{"compound": "Ba-Rh-In compound BaRh2In5", "system": "film with its surfaces parallel to the (010) planes, ~8 Å thick, indexed on the ordered crystal's axes", "method": "DFT (r2SCAN)", "density of electronic states g(E) within roughly 0.2 eV on either side of the Fermi level [states/eV per atom]": 0.584}
{"compound": "Co-Pt-Ni-Al compound Co2Pt2NiAl", "space_group": "C2/m, no. 12", "system": "(010) face, slab thickness = 3.7 Å", "method": "r²SCAN+rVV10", "density of electronic states g(E) within roughly 0.2 eV on either side of the Fermi level [states/eV per atom]": 0.869, "spin polarization near E_F [%]": -62.15, "maximum site-projected spin moment [μ_B]": 2.067}
{"compound": "Mg-La compound MgLa2", "space_group": "Cmcm, no. 63", "system": "(001) face, slab thickness = 5.7 Å", "method": "DFT (r2SCAN)", "remark": "doubtful: the cells may differ in a second way, such as a distortion that only some of them made, so their differences needn't come from the stated change", "density of electronic states g(E) within roughly 0.2 eV on either side of the Fermi level [states/eV per atom]": 1.271}
{"compound": "Y-Pt-Ag compound YPtAg", "system": "film with its surfaces parallel to the (010) planes, ~14 Å thick, indexed on the ordered crystal's axes", "method": "hybrid DFT (HSE06)", "density of electronic states g(E) within roughly 0.2 eV on either side of the Fermi level [states/eV per atom]": 0.391}
{"compound": "Nb-Mo compound NbMo", "space_group": "P4/nmm, no. 129", "system": "(100) face, slab thickness = 4.5 Å", "method": "DFT-PBEsol", "density of electronic states g(E) within roughly 0.2 eV on either side of the Fermi level [states/eV per atom]": 1.102}
{"compound": "YScSe2 (yttrium scandium selenide)", "space_group": "R3m, no. 160", "system": "(11-20) face, slab thickness = 9.6 Å", "method": "DFT (LDA)", "density of electronic states g(E) within roughly 0.2 eV on either side of the Fermi level [states/eV per atom]": 0.655}
{"compound": "V-Cr-Mn compound VCr2Mn", "space_group": "F-43m, no. 216", "method": "DFT-PBEsol", "density of electronic states g(E) within roughly 0.2 eV on either side of the Fermi level [states/eV per atom]": 0.617, "average electron speed at the Fermi level [10⁵ m/s]": 2.660, "Voigt–Reuss–Hill shear modulus [GPa]": 127.1, "Young's modulus (Voigt–Reuss–Hill average) [GPa]": 329.4, "elastic tensor component C11 [GPa]": 523.5, "elastic tensor component C12 [GPa]": 140.8}
{"compound": "Zr-Sn compound Zr3Sn", "space_group": "Cmcm, no. 63", "method": "DFT (r2SCAN)", "density of electronic states g(E) within roughly 0.2 eV on either side of the Fermi level [states/eV per atom]": 0.806}